DFT results

Task: estimate the r²SCAN+rVV10 result for K2NpPbSe4 [P2/m].
Answer: largest sphere-integrated spin magnetic moment 3.08 Bohr magnetons

Task: estimate the r2SCAN result for GdLiOSe [P4/nmm].
Answer: largest sphere-integrated spin magnetic moment 6.85 Bohr magnetons

Q: What does r2SCAN give for Sm-type Y [R-3m]?
A: The largest sphere-integrated spin magnetic moment is 0.33 Bohr magnetons.

Task: estimate the r²SCAN+U result for MnO5PV [P-1].
Answer: largest sphere-integrated spin magnetic moment 4.07 Bohr magnetons

Task: estimate the r2SCAN result for AlSn2Ti5 [I4/mcm].
Answer: largest sphere-integrated spin magnetic moment 0.59 Bohr magnetons and stabilization energy of the best altermagnetic state over the best competing magnetic state -9.8 meV per magnetic atom

Task: estimate the r²SCAN+U result for TiTaO4 [Cmm2].
Answer: largest sphere-integrated spin magnetic moment 0.68 Bohr magnetons

Q: What does r2SCAN give for Sc5Ga [Cmmm]?
A: The largest sphere-integrated spin magnetic moment is 0.43 Bohr magnetons.

Task: estimate the r²SCAN+U result for La2Co2O7 [I-4].
Answer: largest sphere-integrated spin magnetic moment 2.37 Bohr magnetons and stabilization energy of the best altermagnetic state over the best competing magnetic state -5.5 meV per magnetic atom

Task: estimate the r²SCAN+U+rVV10 result for KNaMnBr4 [P21/m].
Answer: largest sphere-integrated spin magnetic moment 4.39 Bohr magnetons

Q: What does r²SCAN+U give for Mn2O12Rb2S3 [P213]?
A: The largest sphere-integrated spin magnetic moment is 4.30 Bohr magnetons, the avg. spin splitting (VBM − 1 eV to VBM) is 0.003 eV, the avg. spin splitting (CBM to CBM + 1 eV) is 0.002 eV and the stabilization energy of the best altermagnetic state over the best competing magnetic state is 0.0 meV per magnetic atom.

Task: estimate the r2SCAN result for Co3Ga2Mn [Cmmm].
Answer: largest sphere-integrated spin magnetic moment 3.36 Bohr magnetons

Q: What does r2SCAN give for Bi2Hf2Ti3 [C2/m]?
A: The largest sphere-integrated spin magnetic moment is 1.09 Bohr magnetons.

Task: estimate the r2SCAN result for KCmS4 [P4/nbm].
Answer: largest sphere-integrated spin magnetic moment 6.74 Bohr magnetons

Task: estimate the r2SCAN result for Fe4Sb12Te [Im-3].
Answer: largest sphere-integrated spin magnetic moment 2.05 Bohr magnetons and stabilization energy of the best altermagnetic state over the best competing magnetic state -14 meV per magnetic atom

Task: estimate the r2SCAN result for AsV [Cmcm].
Answer: largest sphere-integrated spin magnetic moment 1.15 Bohr magnetons

Q: What does r²SCAN+U give for B3CoLaO7 [Cmme]?
A: The largest sphere-integrated spin magnetic moment is 2.56 Bohr magnetons and the stabilization energy of the best altermagnetic state over the best competing magnetic state is -0.9 meV per magnetic atom.